Simulation summary

crystal & space group & functional & κ$_{lat}$ along the lowest-conductivity axis (T = 300 K, BTE, r²SCAN) [W/m·K] & coherence fraction κ$_{C}$/(κ$_{P}$ + κ$_{C}$) at 300 K in vdW-corrected r2SCAN [%] & mean fractional phonon linewidth ⟨Γ/ω⟩ at T = 300 K from vdW-corrected r²SCAN [%] & anisotropy factor κ$_{lat}$(max)/κ$_{lat}$(min) at T = 300 K from the BTE with the r2SCAN meta-GGA & MFP below which phonons contribute 50% of κ$_{lat}$ at 300 K (r²SCAN, BTE) [nm] & isotope-pure κ$_{ph}$ at T = 300 K, averaged over directions (BTE, r2SCAN) [W/m·K] \\
\hline
KP (potassium monophosphide) & #19 & r²SCAN+rVV10 & 0.87 & 16 & 3.0 & 1.97 & 7.3 & 1.16 \\